| Crystal | Symmetry | System | Method | Remark | Result |
|---|---|---|---|---|---|
| Zn3CdO4 | Pm-3m | - | GGA-PBEsol | - | E$_f$ -1.19 eV per atom |
| BiInSe3 | R3m | sheet, 1 layer | PBE+D3(BJ) | doubtful | CBM depth below vacuum 4.94 eV |